Computed values

amorphous In-Zn mixed oxide with a molar In-to-Zn ratio of 1:3, In atom (with a share of the trapped electrons; neighbours O at 2.12, 2.15, 2.17 and 2.33 Å; nearest metal In at 2.86 Å; 2.04 Å from the defect) at an O vacancy (charge 0; the missing O was bonded to 3 In and 1 Zn; nearest metals In at 1.8 Å, In at 2.0 Å, Zn at 2.5 Å, In at 2.7 Å and In at 3.5 Å) by LAK ΔSCF on r2SCAN geometries (remark: not checked against measurements; a learned potential made the glass; it may ionize in a larger cell) → In 3d core-level shift (CLS) from the mean In binding energy in the pristine film -0.26 eV
amorphous oxide with a metal composition of In:Ga:Zn = 1:4:1, In atom (neighbours O at 2.05, 2.08, 2.13, 2.22, 2.33 and 2.40 Å; nearest metal Ga at 3.06 Å), defect-free, quenched sample 5 by LAK ΔSCF on r2SCAN geometries (remark: not checked against measurements; a learned potential made the glass) → In 3d core-level shift (CLS) from the mean In binding energy in the pristine film 0.13 eV
amorphous oxide with a metal composition of In:Ga:Zn = 4:1:1, In atom (neighbours O at 2.14, 2.16, 2.17, 2.22, 2.26 and 2.48 Å; nearest metal Zn at 3.18 Å), defect-free, quenched sample 7 by HSE06 ΔSCF on r2SCAN geometries (remark: not checked against measurements; a learned potential made the glass) → In 3d core-level shift (CLS) from the mean In binding energy in the pristine film 0.64 eV
low-density a-InGaZnO₄ model with ρ = 5.24 g·cm⁻³, In atom (with a share of the trapped electrons; neighbours O at 2.07, 2.22, 2.50 and 2.51 Å; nearest metal Zn at 2.54 Å; 1.91 Å from the defect) at an O vacancy with one H 2.5 Å away (charge -1; as H on metal; the missing O was bonded to 1 In and 2 Zn; the metals nearest to the vacant site are Zn at 1.2 Å, In at 1.9 Å, Zn at 2.8 Å, Ga at 3.1 Å and Ga at 3.4 Å) by HSE06 ΔSCF on r2SCAN geometries (remark: not checked against measurements; a learned potential made the glass; metals trap two of the electrons, and in HSE06 such forms are almost never as stable as charge +1; without the cell's charged background, about 0.2 eV higher per unit of positive charge) → In 3d core-level shift (CLS) from the mean In binding energy in the pristine film -0.40 eV